First-principles data

(0001) surface of LaF3, reaction La* + 3 F* + 3 NH3(g) → La vacancy + La(NH2)3(g) + 3 HF(g) at a top La atom (originally bonded to 9 F), 1.33 nm² supercell
functional: rev-vdW-DF2//r2SCAN+rVV10
remark: r2SCAN+rVV10 missed its lab check on which materials etch
overall reaction energy per atom removed: 9.99 eV

ZnF2(101), reaction Zn* + 2 F* + 2 Al(CH3)3(g) → Zn vacancy + Zn(CH3)2(g) + 2 AlF(CH3)2(g) at a top Zn atom (originally bonded to 5 F), 1.32 nm² cell
functional: HSE06-D3(BJ)//r2SCAN+rVV10
remark: r2SCAN+rVV10 missed its lab check on which materials etch
overall reaction energy per atom removed: 1.03 eV